Computed values

Compound & Symmetry & Case & Method & Remark & Surface energy [J/m2] \\
\hline
Y₃PSb₂(100) & I4/mmm, tetragonal & 6.3 Å film & r2SCAN+rVV10+SOC & doubtful: it includes the strain energy of another functional's geometry & 1.40 \\
Ca-Rh-Zn compound Ca₂RhZn₃ & P6₃/mmc, hexagonal & (101̄0)-oriented surface, 9.2 Å film & DFT-HSE06 & doubtful: it includes the strain energy of another functional's geometry & 0.72 \\